Simulation summary

Calculations on nitrogen substituting for oxygen in amorphous indium gallium zinc oxide (In:Ga:Zn = 1:1:4) (nearest neighbors of the original O atom: Ga (1.84 Å), Zn (1.99 Å), In (2.18 Å), Zn (2.25 Å), EF = EC, vs. ½N₂ and ½O₂) with DD-PBE0 (remark: a learned potential made the glass; not checked against measurements, and a related check on crystals missed; one site in one model) yield a formation energy (charge +1) of 6.42 eV and a formation energy (charge -1) of 3.33 eV.

Calculations on Ta(CH₃O)₂(NH) adsorbed on (101̄1)-oriented ε-TaN terminated by nitrogen atoms with optB88-vdW//rev-vdW-DF2 (remark: the same calculation in rev-vdW-DF2 missed its lab check) yield a formation energy (against Ta(s), CH4(g), H2O(g), NH3(g) and H2(g)) of -3.62 eV.

With r²SCAN+rVV10//rev-vdW-DF2, we obtain for OH adsorbed on Co/Si-terminated CoSi(100) (remark: the same calculation in rev-vdW-DF2 missed its lab check; the energy of spin polarization is rev-vdW-DF2's; the slab's lower magnetic state isn't used) a formation energy (against H2O(g) and H2(g)) of -0.99 eV.

With DD-PBE0, we obtain for Cl at an interstitial site in amorphous In-Ga oxide (In:Ga = 1:1 at. ratio) (site that at charge -1 holds Cl as chloride bridging three In cations at 2.59, 2.60 and 2.78 Å, Fermi energy at the conduction band bottom, half of one Cl₂ molecule as reference) (remark: a learned potential made the glass; not checked against measurements; one site in one model) a formation energy (charge -1) of -1.03 eV.